Simulation summary

Q: What does transition-state theory on r²SCAN+rVV10 give for the reaction CH3O3S* + H2 → MeSO3H + H* at a full inhibitor layer of methanesulfonic acid (bound by MeSO3H → CH3SO3* + ½ H2; 5.6 per nm²) on pristine TiN(100) (1.78 nm² slab cell, gas phase at 10 Pa) (remark: this method missed its lab check on layers' densities and losses)?
A: The common logarithm of k_des in s⁻¹ for the volatile product at 250 °C is 8.4 and the log10 of the reaction probability per surface collision at 250 °C is -28.8.

Q: What does transition-state theory on r²SCAN+rVV10 give for the reaction C4H11O2Si* + H2 → C4H12O2Si + H* at a full inhibitor layer of butyltrihydroxysilane (bound by Si(nBu)(OH)3 + H* → SiC4H11O2* + H2O; 2.8 per nm²) on amorphous SiO2 with 4.1 OH per nm² (1.45 nm² cell, gas at 10 Pa) (remark: this method missed its lab check on layers' densities and losses; one patch of a glass that a learned potential made; the slab has a lower form)?
A: The common logarithm of k_des in s⁻¹ for the volatile product at 250 °C is 7.3 and the log10 of the reaction probability per surface collision at 250 °C is -27.6.

Q: What does transition-state theory on optB88-vdW//r²SCAN+rVV10 give for the reaction O-H* + SiMe2(NMe2)2 → O-SiMe2(NMe2)* + HNMe2 (SiMe2(NMe2)2 = bis(dimethylamino)dimethylsilane) on OH-terminated amorphous Al2O3 (7.2 OH nm⁻²) (1.11 nm² slab cell, gas phase at 10 Pa) (remark: not checked against measurements; one patch of a glass that a learned potential made; the slab has a lower form)?
A: The common logarithm of k_des in s⁻¹ for the volatile product at 250 °C is 13.0.

Q: What does transition-state theory on r²SCAN+rVV10 give for the reaction C2H5O* + H2O → EtOH + OH* at a full inhibitor layer of ethanol (bound by EtOH + OH* → C2H5O* + H2O; 4.7 per nm²) on amorphous Ta2O5 with 4.7 OH per nm² (1.27 nm² cell, gas at 10 Pa) (remark: this method missed its lab check on layers' densities and losses; one patch of a glass that a learned potential made; the slab has a lower form)?
A: The common logarithm of k_des in s⁻¹ for the volatile product at 250 °C is 12.5 and the log10 of the reaction probability per surface collision at 250 °C is -3.6.

Task: estimate the transition-state theory on r²SCAN+rVV10 result for the reaction O-H* + InCp → O-In* + CpH (InCp = (cyclopentadienyl)indium) at a full inhibitor layer of (dimethylamino)trimethylsilane (bound by SiMe3(NMe2) + H* → SiC3H9* + C2H7N; 2.5 per nm²), less one molecule per cell, on amorphous HfO2 with 6.7 OH per nm² (1.19 nm² cell, gas at 10 Pa) (remark: not checked against measurements; one patch of a glass that a learned potential made; with estimated vibrations).
Answer: common logarithm of k_des in s⁻¹ for the volatile product at 250 °C 12.3 and log10 of the reaction probability per surface collision at 250 °C -3.5

Q: What does transition-state theory on ωB97M-V//r²SCAN+rVV10 give for the reaction Mo(CO)2(NO)* + H2 → Mo(CO)(NO)(H2)* + CO on β-Si3N4(0001) with 6.0 OH and 6.0 NH per nm², carrying the product of O-H* + Mo(MeCp)(CO)2(NO) → O-Mo(CO)2(NO)* + MeCpH (1.50 nm² slab cell, gas phase at 10 Pa) (remark: not checked against measurements; the precursor's own reaction is doubtful; the slab has a lower form)?
A: The common logarithm of k_des in s⁻¹ for the volatile product at 250 °C is 13.0.

Q: What does transition-state theory on optB88-vdW//r²SCAN+rVV10 give for the reaction C6H11O* + H2O → C6H12O + OH* at a full inhibitor layer of 3-hexyne (bound by hexyne + H* → C6H11*; 2.8 per nm²) on model of the native oxide film on cobalt, wurtzite CoO(0001) with bridging OH at a surface density of 5.7 nm⁻² (1.40 nm² slab cell, gas phase at 10 Pa) (remark: r2SCAN+rVV10 missed its lab check on layers' densities and losses; this method nearly closes the oxide's gap)?
A: The common logarithm of k_des in s⁻¹ for the volatile product at 250 °C is 11.9.

Task: estimate the transition-state theory on r²SCAN+rVV10 result for the reaction O-H* + HfCl4 → O-HfCl3* + HCl at a full inhibitor layer of acetic acid (bound by AcOH + OH* → C2H3O2* + H2O; 4.5 per nm²), less one molecule per cell, on hydroxylated monoclinic ZrO2(-111), with 4.5 bridging OH per nm² (1.33 nm² cell, gas at 10 Pa) (remark: not checked against measurements; with estimated vibrations).
Answer: common logarithm of k_des in s⁻¹ for the volatile product at 250 °C 9.0 and log10 of the reaction probability per surface collision at 250 °C 0.0

Task: estimate the transition-state theory on r²SCAN+rVV10 result for the reaction O-H* + Ru(EtCp)2 → O-Ru(EtCp)* + EtCpH (Ru(EtCp)2 = bis(ethylcyclopentadienyl)ruthenium) at a full inhibitor layer of acetic acid (bound by AcOH + OH* → C2H3O2* + H2O; 3.8 per nm²), less one molecule per cell, on disordered RuO2 layer on Ru(0001), with 3.8 OH per nm² (a model of ruthenium's native oxide) (1.57 nm² cell, gas at 10 Pa) (remark: not checked against measurements; one patch of a glass that a learned potential made; the reference layer relaxed to a lower form; with estimated vibrations).
Answer: common logarithm of k_des in s⁻¹ for the volatile product at 250 °C 9.4 and log10 of the reaction probability per surface collision at 250 °C -16.5